{"compound": "MgTaRu2", "space_group": "Fm-3m", "method": "PET-OMAD-S (machine-learned potential)", "polycrystalline P-wave velocity [km s⁻¹]": 5.303, "polycrystalline transverse sound velocity [km s⁻¹]": 2.822, "Debye temperature Θ_D from the average sound velocity [K]": 382.4}
{"compound": "Zn7S2Se2Te3", "space_group": "R3m", "method": "Stillinger-Weber (force field)", "remark": "without LO-TO splitting", "highest Γ-point phonon frequency [1/cm]": 417}